First-principles data

Compound  Space group  Theory  Remark  Result
HfSeH$_{2}$  R3m, #160  DFT-PBEsol  doubtful: the gap is so narrow that the bands may be inverted  direction-averaged hole mass m$_{h}$ (harmonic mean) 0.053 m₀
TiCr$_{2}$CN$_{2}$  P3m1, #156  DFT-HSE06  doubtful  ΔE$_{f}$ -0.24 eV/atom